{"compound": "Cl_O defect in a-In-Ga-Zn-O with a cation ratio of In:Ga:Zn = 2:1:2", "system": "threefold O site in the pristine host, with Ga at 1.80 Å, Zn at 1.96 Å and In at 2.10 Å", "method": "HSE06 (relaxed in HSE06)", "remark": "a learned potential made the glass; not checked against measurements; one site in one model", "energy of reaction of ½Cl2 with the oxygen vacancy of charge 0 to give a filled site of charge +1 (Fermi level at the bottom of the conduction band, negative if energetically favourable) [eV]": -1.26, "energy of reaction of ½Cl2 with the oxygen vacancy of charge +2 to give a filled site of charge +1 (Fermi level at the bottom of the conduction band, negative if energetically favourable) [eV]": -1.81}
{"compound": "O-site F dopant in low-density a-InGaZnO4 (5.24 g/cc)", "system": "oxygen site, original nearest neighbors: Zn 2.00 Å, In 2.04 Å, In 2.05 Å", "method": "HSE06 hybrid DFT", "remark": "a learned potential made the glass; not checked against measurements; one site in one model", "energy of reaction of ½F2 with the oxygen vacancy of charge 0 to give a filled site of charge +1 (Fermi level at the bottom of the conduction band, negative if energetically favourable) [eV]": -3.78, "energy of reaction of ½F2 with the oxygen vacancy of charge +2 to give a filled site of charge +1 (Fermi level at the bottom of the conduction band, negative if energetically favourable) [eV]": -4.04}
{"compound": "F on O's site in amorphous In-Ga-Zn oxide (In:Ga:Zn = 5:1:3)", "system": "at an O site originally bonded to Ga at 1.88 Å, In at 2.16 Å, In at 2.18 Å, In at 2.23 Å", "method": "r2SCAN meta-GGA", "remark": "a learned potential made the glass; not checked against measurements; one site in one model", "energy of reaction of ½F2 with the oxygen vacancy of charge 0 to give a filled site of charge +1 (Fermi level at the bottom of the conduction band, negative if energetically favourable) [eV]": -5.11, "energy of reaction of ½F2 with the oxygen vacancy of charge +2 to give a filled site of charge +1 (Fermi level at the bottom of the conduction band, negative if energetically favourable) [eV]": -3.92}
{"compound": "N_O defect in a-In-Ga-Zn-O with a cation ratio of In:Ga:Zn = 1:1:4", "system": "oxygen site, original nearest neighbors: Ga 1.82 Å, Zn 1.89 Å, Zn 1.92 Å", "method": "HSE06 hybrid DFT", "remark": "a learned potential made the glass; not checked against measurements, and a related check on crystals missed; one site in one model", "energy of reaction of ½N2 with the oxygen vacancy of charge 0 to give a filled site of charge -1 (Fermi level at the bottom of the conduction band, negative if energetically favourable) [eV]": 0.75, "energy of reaction of ½N2 with the oxygen vacancy of charge +2 to give a filled site of charge -1 (Fermi level at the bottom of the conduction band, negative if energetically favourable) [eV]": 0.09}
{"compound": "N_O defect in a-In-Ga-Zn-O with a cation ratio of In:Ga:Zn = 3:1:2", "system": "O site, originally CN = 3 with r(O–Zn) = 1.93, 1.94 Å and r(O–In) = 2.05 Å", "method": "r2SCAN meta-GGA", "remark": "a learned potential made the glass; not checked against measurements, and a related check on crystals missed; one site in one model", "energy of reaction of ½N2 with the oxygen vacancy of charge 0 to give a filled site of charge -1 (Fermi level at the bottom of the conduction band, negative if energetically favourable) [eV]": 0.93, "energy of reaction of ½N2 with the oxygen vacancy of charge +2 to give a filled site of charge -1 (Fermi level at the bottom of the conduction band, negative if energetically favourable) [eV]": 0.96}
{"compound": "fluorine substituting for oxygen in amorphous indium zinc oxide with In:Zn = 1:2", "system": "O site, originally CN = 4 with r(O–In) = 2.11, 2.13, 2.26, 2.32 Å", "method": "HSE06 (relaxed in HSE06)", "remark": "a learned potential made the glass; not checked against measurements; one site in one model; includes a lasting rearrangement of the glass", "energy of reaction of ½F2 with the oxygen vacancy of charge 0 to give a filled site of charge +1 (Fermi level at the bottom of the conduction band, negative if energetically favourable) [eV]": -4.07, "energy of reaction of ½F2 with the oxygen vacancy of charge +2 to give a filled site of charge +1 (Fermi level at the bottom of the conduction band, negative if energetically favourable) [eV]": -4.48}
{"compound": "F on O's site in amorphous In-Ga-Zn oxide (In:Ga:Zn = 2:3:1)", "system": "at an O site originally bonded to In at 2.05 Å, In at 2.08 Å, In at 2.11 Å", "method": "HSE06 (relaxed in HSE06)", "remark": "a learned potential made the glass; not checked against measurements; one site in one model; the glass itself moved as HSE06 relaxed it", "energy of reaction of ½F2 with the oxygen vacancy of charge 0 to give a filled site of charge +1 (Fermi level at the bottom of the conduction band, negative if energetically favourable) [eV]": -4.20, "energy of reaction of ½F2 with the oxygen vacancy of charge +2 to give a filled site of charge +1 (Fermi level at the bottom of the conduction band, negative if energetically favourable) [eV]": -4.41}
{"compound": "fluorine substituting for oxygen in amorphous indium gallium oxide with In:Ga = 1:5", "system": "3-fold O site, pre-defect bonds to Ga of 1.80/1.85/1.95 Å", "method": "HSE06 (relaxed in HSE06)", "remark": "a learned potential made the glass; not checked against measurements; one site in one model", "energy of reaction of ½F2 with the oxygen vacancy of charge 0 to give a filled site of charge +1 (Fermi level at the bottom of the conduction band, negative if energetically favourable) [eV]": -3.58, "energy of reaction of ½F2 with the oxygen vacancy of charge +2 to give a filled site of charge +1 (Fermi level at the bottom of the conduction band, negative if energetically favourable) [eV]": -5.58}
{"compound": "N_O defect in a-In-Ga-Zn-O with a cation ratio of In:Ga:Zn = 2:1:1", "system": "O site, originally CN = 3 with r(O–Ga) = 1.83, 1.88 Å and r(O–In) = 2.12 Å", "method": "DD-PBE0", "remark": "a learned potential made the glass; not checked against measurements, and a related check on crystals missed; one site in one model", "energy of reaction of ½N2 with the oxygen vacancy of charge 0 to give a filled site of charge -1 (Fermi level at the bottom of the conduction band, negative if energetically favourable) [eV]": -0.31, "energy of reaction of ½N2 with the oxygen vacancy of charge +2 to give a filled site of charge -1 (Fermi level at the bottom of the conduction band, negative if energetically favourable) [eV]": -0.44}
{"compound": "N on O's site in amorphous In-Ga oxide (In:Ga = 3:1)", "system": "at an O site originally bonded to In at 2.15 Å, In at 2.16 Å, In at 2.17 Å, In at 2.21 Å", "method": "HSE06 (relaxed in HSE06)", "remark": "a learned potential made the glass; not checked against measurements, and a related check on crystals missed; one site in one model", "energy of reaction of ½N2 with the oxygen vacancy of charge 0 to give a filled site of charge -1 (Fermi level at the bottom of the conduction band, negative if energetically favourable) [eV]": -0.18}
{"compound": "F_O defect in a-In-Ga-Zn-O with a cation ratio of In:Ga:Zn = 5:1:6", "system": "first coordination shell of the O site before defect formation: In 2.03 Å, Zn 2.05 Å, In 2.09 Å, Zn 2.44 Å", "method": "r2SCAN meta-GGA", "remark": "a learned potential made the glass; not checked against measurements; one site in one model", "energy of reaction of ½F2 with the oxygen vacancy of charge 0 to give a filled site of charge +1 (Fermi level at the bottom of the conduction band, negative if energetically favourable) [eV]": -4.35, "energy of reaction of ½F2 with the oxygen vacancy of charge +2 to give a filled site of charge +1 (Fermi level at the bottom of the conduction band, negative if energetically favourable) [eV]": -4.30}
{"compound": "fluorine substituting for oxygen in amorphous indium zinc oxide with In:Zn = 5:1", "system": "3-fold O site, pre-defect bonds to In of 2.04/2.11/2.15 Å", "method": "DD-PBE0", "remark": "a learned potential made the glass; not checked against measurements; one site in one model", "energy of reaction of ½F2 with the oxygen vacancy of charge 0 to give a filled site of charge +1 (Fermi level at the bottom of the conduction band, negative if energetically favourable) [eV]": -4.53, "energy of reaction of ½F2 with the oxygen vacancy of charge +2 to give a filled site of charge +1 (Fermi level at the bottom of the conduction band, negative if energetically favourable) [eV]": -4.52}
{"compound": "F_O defect in a-In-Ga-Zn-O with a cation ratio of In:Ga:Zn = 3:1:1", "system": "O site with bonds of 1.86 Å to Ga, 2.06 Å to Zn, and 2.34 and 2.48 Å to In before substitution", "method": "HSE06 hybrid DFT", "remark": "a learned potential made the glass; not checked against measurements; one site in one model", "energy of reaction of ½F2 with the oxygen vacancy of charge 0 to give a filled site of charge +1 (Fermi level at the bottom of the conduction band, negative if energetically favourable) [eV]": -5.12, "energy of reaction of ½F2 with the oxygen vacancy of charge +2 to give a filled site of charge +1 (Fermi level at the bottom of the conduction band, negative if energetically favourable) [eV]": -3.32}
{"compound": "nitrogen substituting for oxygen in amorphous indium zinc oxide with In:Zn = 1:5", "system": "O site, originally CN = 4 with r(O–Zn) = 1.94, 1.96, 1.96, 2.03 Å", "method": "HSE06 hybrid DFT", "remark": "a learned potential made the glass; not checked against measurements, and a related check on crystals missed; one site in one model", "energy of reaction of ½N2 with the oxygen vacancy of charge 0 to give a filled site of charge -1 (Fermi level at the bottom of the conduction band, negative if energetically favourable) [eV]": 0.55, "energy of reaction of ½N2 with the oxygen vacancy of charge +2 to give a filled site of charge -1 (Fermi level at the bottom of the conduction band, negative if energetically favourable) [eV]": 0.23}
{"compound": "nitrogen incorporated in place of oxygen in the amorphous In2O3 network", "system": "O site, originally CN = 4 with r(O–In) = 2.10, 2.18, 2.21, 2.22 Å", "method": "HSE06 hybrid DFT", "remark": "a learned potential made the glass; not checked against measurements, and a related check on crystals missed; one site in one model", "energy of reaction of ½N2 with the oxygen vacancy of charge +2 to give a filled site of charge -1 (Fermi level at the bottom of the conduction band, negative if energetically favourable) [eV]": 2.56}
{"compound": "N_O defect in a-In-Ga-Zn-O with a cation ratio of In:Ga:Zn = 1:1:2", "system": "local environment of the original O: three Zn–O bonds (1.93, 2.01, 2.11 Å), one In–O bond (2.08 Å)", "method": "r2SCAN meta-GGA", "remark": "a learned potential made the glass; not checked against measurements, and a related check on crystals missed; one site in one model", "energy of reaction of ½N2 with the oxygen vacancy of charge 0 to give a filled site of charge -1 (Fermi level at the bottom of the conduction band, negative if energetically favourable) [eV]": 1.36, "energy of reaction of ½N2 with the oxygen vacancy of charge +2 to give a filled site of charge -1 (Fermi level at the bottom of the conduction band, negative if energetically favourable) [eV]": 1.15}